Simulation summary

Calculations on interstitial Zn in MgAl2O4 spinel (Fd-3m) with DFT-r2SCAN yield a zinc Bader net charge at a total defect charge of +2 of 1.29 e, a zinc Bader net charge at a total defect charge of 0 of 0.02 e and a zinc Bader net charge at a total defect charge of -2 of -0.77 e.
Calculations on a Zn-on-In substitution (ZnIn) in ordered In₀.₂₅Al₀.₇₅P (P4̄3m) (chemically ordered alloy) with DFT-r2SCAN yield a zinc Bader net charge at a total defect charge of 0 of 0.66 e and a zinc Bader net charge at a total defect charge of -1 of 0.66 e.
Calculations on a Zn-on-Nb substitution (ZnNb) in zeta-niobium pentoxide with DFT-r2SCAN yield a zinc Bader net charge at a total defect charge of +3 of 1.44 e, a zinc Bader net charge at a total defect charge of +2 of 1.43 e, a zinc Bader net charge at a total defect charge of +1 of 1.44 e and a zinc Bader net charge at a total defect charge of -3 of 1.45 e.